According to transition-state theory on ωB97M(2)//PBE0-D3(BJ), the gas-phase reaction FeCp2 + NH3 → FeCp(NH2) + CpH (remark: not checked against measurements; the saddle lies below the separated products; far from the other functionals; the products need a change of spin; the barrier from the reactants' complex may be much higher) has a log10 k_eff (s⁻¹) per molecule at 100 Pa co-reactant pressure and 200 °C of -34.1, a log10 k_eff (s⁻¹) per molecule at 100 Pa co-reactant pressure and 300 °C of -27.4 and a log10 k_eff (s⁻¹) per molecule at 100 Pa co-reactant pressure and 400 °C of -22.7.
At the transition-state theory on ωB97M(2)//PBE0-D3(BJ) level, the gas-phase reaction Sc(OMe)3 + NH3 → Sc(NH2)(OMe)2 + MeOH (remark: not checked against measurements; the saddle lies below the separated products; the reactants first form a complex; the barrier from the reactants' complex may be much higher) shows a log10 k_eff (s⁻¹) per molecule at 100 Pa co-reactant pressure and 200 °C of -0.4 and a log10 k_eff (s⁻¹) per molecule at 100 Pa co-reactant pressure and 300 °C of 1.1.